[LAK on r2SCAN geometries] In-Ga-Zn oxide (amorphous, 10:1:1 metal atomic ratio), O atom (bonded to 2 In and 2 Zn at 1.98 to 2.14 Å), melt-quench model no. 4, without defects (remark: such values missed their lab check; a learned potential made the glass): ¹⁷O NMR quadrupolar coupling parameter C_Q = -1.74 MHz
[HSE06 on r2SCAN+rVV10 geometries] Hf dopant on the Zr site at the 180° (100) domain wall in orthorhombic Pca2_1 ZrO2, same tetragonal distortion in both domains, no polar-layer offset, q = 0, defect at nonpolar parent coordinates (0, 0, 0), 51 Å² of DW per defect, DW motion without O leaving its cation tetrahedron (remark: not checked against measurements; the fixed cell favours places midway through a step; depends on the cell's width): ΔE‡ of the domain-wall step through the defect, easier direction = 0.249 eV, ΔE‡ of the domain-wall step through the defect, harder direction = 0.250 eV, largest overall uphill energy for the domain wall to get past the defect, easier of the two directions = 0.256 eV, highest overall energy barrier for domain-wall motion past the defect in the harder direction = 0.256 eV
[r²SCAN] In-Ga-Zn oxide (amorphous, 5:1:6 metal atomic ratio), Ga atom (bonded to 4 O at 1.82 to 1.92 Å), melt-quench model no. 2, without defects (remark: such values missed their lab check; a learned potential made the glass): ⁷¹Ga quadrupole coupling C_Q (eQV_zz/h) = -16.0 MHz, electric field gradient asymmetry parameter = 0.63
[r2SCAN+rVV10] methylated amorphous SiO2 (a model of SiOCH), with 2.8 Si-CH3 and 1.4 OH per nm², reaction OH* + Hacac → acac* + H2O (Hacac = acetylacetone (enol)), 1.45 nm² cell (remark: not checked against measurements; one patch of a glass that a learned potential made; the slab may have a lower form): adsorbed-product state energy with respect to the isolated reactants = 0.17 eV, ΔEr for non-interacting reactants going to non-interacting products = 0.31 eV, desorption energy of the gaseous by-product = 0.14 eV
[r2SCAN with semicore states] a-InZnO (In:Zn = 1:1), Zn atom (bonded to 4 O at 1.93 to 2.05 Å), melt-quench model no. 1, without defects (remark: such values missed their lab check; a learned potential made the glass): ⁶⁷Zn NQCC (C_Q) = 22.4 MHz
[transition-state theory on HSE06-D3(BJ)//r2SCAN+rVV10] hydroxylated monoclinic ZrO2 (-111) surface with a bridging OH density of 4.5 nm⁻², HfCl4 adsorbed on a full inhibitor layer of (dimethylamino)trimethylsilane (bound by SiMe3(NMe2) + H* → SiC3H9* + C2H7N; 3.0 per nm²), less one molecule per cell,, in-plane cell area 1.33 nm² (remark: not checked against measurements; with estimated vibrations): kB T² d ln k_des/dT for molecular desorption at 250 °C = 2.45 eV, log10 of the molecular desorption rate constant in s⁻¹ at 150 °C = -11.9, log10 of the molecular desorption rate constant in s⁻¹ at 250 °C = -6.3, log10 of the molecular desorption rate constant in s⁻¹ at 350 °C = -2.5
[PBE0-D3(BJ)/SMD//B3LYP-D4 with no outer waters] aqueous conversion of [Cu(C7H6N2)(OH)(H2O)4]⁺ (octahedral, doublet, ligand bound by 1 ring N, protonated at ring N) to [Cu(C7H6N2)(OH)(H2O)3]⁺ (square pyramidal, doublet, ligand bound by 1 ring N, protonated at ring N), balanced by liquid water; ligand, in any protonation state: benzimidazole (remark: not checked against measurements): standard free energy change ΔG° at 25 °C = -6.7 kJ/mol
[optB88-vdW//rev-vdW-DF2] the reaction Mo((CH3)3CN)2(CH3NCH2)(N(CH3)2)* → Mo((CH3)3CN)2(N(CH3)2)* + CH3NCH2* on Mo(111) (remark: the same calculation in rev-vdW-DF2 missed its lab check; the barrier may be too low, as DFT didn't follow the whole path): activation barrier relative to the adsorbed reactant = 0.16 eV
[r2SCAN ΔSCF] a-InGaZnO4 model prepared by cooling at 270 K/ps, O atom (neighbours Zn at 1.91 Å (which has 3 O), In at 2.00 Å (4 O), In at 2.13 Å (5 O); 2.77 Å from the defect) at an O vacancy holding one H (charge +1; as H on metal; the missing O was bonded to 1 In, 1 Ga and 2 Zn; nearest metals Ga at 1.9 Å, Zn at 2.4 Å, Zn at 2.5 Å, In at 2.8 Å and Ga at 3.3 Å) (remark: not checked against measurements; a learned potential made the glass; without the cell's charged background, about 0.2 eV higher per unit of positive charge): ΔEB(O 1s) with respect to the pristine-film O average = -0.04 eV
[r²SCAN] a-GaZnO (Ga:Zn = 2:1), O atom (bonded to 3 Ga and 1 Zn at 1.85 to 2.28 Å), melt-quench model no. 1, without defects (remark: such values missed their lab check; a learned potential made the glass): ¹⁷O NMR quadrupolar coupling parameter C_Q = -3.59 MHz, electric field gradient asymmetry parameter = 0.58
[HSE06] α-Al2O3 (R-3c), interstitial Cu, charge +2, spin 1/2, about Ci symmetry, nucleus: Al with 6 O at 1.82 to 2.08 Å, 2.84 Å from the atom with the most spin, mean of 2 alike (remark: the isotropic part lacks core polarization): ²⁷Al isotropic hyperfine coupling constant = -1.95 MHz, axial part b of the aluminum-27 hyperfine interaction (A∥ = A_iso + 2b) = 0.69 MHz
[HSE06-D3(BJ)//r2SCAN+rVV10 with a CCSD(T) cluster correction] Si(111), with one Br on each top Si atom, etch step (*Si)3SiBr + Br2(g) → (*Si)2SiBr2 + *SiBr (Br2 breaking the Si-Si back bond), 1.15 nm² cell (remark: not checked against measurements): initial-state adsorption energy E_ads (negative values indicate binding) = -0.23 eV
[B2GP-PLYP-D3(BJ)//ωB97X-D3(BJ)] electron-induced dipolar dissociation of gaseous BeF2 into F⁻ and BeF⁺ (remark: not checked against measurements): 0 K thermochemical threshold energy = 12.83 eV
[r2SCAN+rVV10] slab model of the orthorhombic Pca21 ZrO2 (001) surface (free-standing, 6 cation layers), polar axis c, 1×2 cell, with 2 × (OH⁻ added on the positive face and H⁺ added on the negative face), doped with 1 Ti for Zr per 53 Å² cell, dopants in the middle layers (remark: not checked against measurements): average effective coordination number of Ti = 5.0, average Ti bond length = 1.965 Å, mean Ti Bader charge = 2.32 e, mean bond-vector change far from the dopant atoms = 0.02 Å
[CCSD(T)//PBE0-D3(BJ)] gas-phase reaction WOBr4 + SiH4 → W(O)HBr3 + SiH3Br (remark: not checked against measurements): enthalpy of activation at 298 K (one step, relative to separated reactants) = 70.7 kJ/mol
[r2SCAN+rVV10//rev-vdW-DF2] solid Ga(iPr-guan)2(NMe2), molecular solid, P21/c, 4 f.u. per primitive cell (remark: the same calculation in rev-vdW-DF2 missed its lab check on differences between like compounds): ΔE_sub (static, no vibrations) = 134.8 kJ/mol, subl. enthalpy (298 K, ΔE_static − 2RT approximation) = 129.9 kJ/mol